First-principles data

We ran ωB97M-V/SMD//B3LYP-D4 on Si-N bond breaking by 2 HF (aqueous, Si3N4 cluster model Si(NH2)F2-NHSiH3) (reactants plus 3 explicit H2O, preformed etchant complex conc. 1 M, associative mechanism) (remark: this method missed its lab check; probably overstates the barrier, as another protonated group would leave first; rough, as its top isn't a saddle; ωB97M-V's Si-N barriers are far below those from measured etch rates) and found that its Gibbs energy barrier at 25 °C (largest rise from the reactants or any minimum reached first) is 51.1 kJ/mol and its log10 of the Eyring rate per bond in s⁻¹ (25 °C, 1 mol/L of preassociated etchant) is 3.8.
When Rh diffusion via vacancies in TaN [P-6m2, hexagonal] (substituting for Ta, as a complex with a vacant Ta site) is calculated with PBEsol on r2SCAN geometries (remark: the same calculation in r2SCAN missed its lab check), the activation energy of diffusion at a fixed vacancy concentration is 2.82 eV.